First-principles data

Task: estimate the GGA-PBEsol result for CrB-type CaSi (space group Cmcm).
Answer: first-shell Ca bond distance (max.) 3.863 Å